DFT results

α-quartz SiO2(0001) with 9.7 geminal silanols per nm², surface O atom (bonded to H and Si, and to B of the adsorbate; donating an H bond to O; level with the adsorbate-free surface's top heavy atom) beside intact adsorbed BCl3, coverage 0.70 per nm²; HSE06 ΔSCF on r²SCAN+rVV10 geometries (remark: its lab check passed, but had no case like this); O 1s core-level binding energy (CLBE, from the surface's pre-adsorption vacuum level, aligned to one measured peak): 539.77 eV; O 1s chemical shift referenced to the substrate's own O 1s line: 1.79 eV